Si substituting for Ge (site 4 of 12) in SnGe3 (space group Cm) (1 in 36) was studied in r²SCAN, where its lattice parameter along the a axis equals 7.236 Å, its length of lattice vector b equals 4.178 Å, its c-axis length equals 27.41 Å, its average bond length at the dopant site (4 nearest neighbors) equals 2.465 Å and its relative change in mean atomic volume equals -0.313 %.
Within GGA-PBEsol, P substituting for Si (site 4 of 7) in SnSi7 (space group Pmm2) (1 in 28) is found to have a theoretical E_LUMO − E_HOMO of 0.000 eV.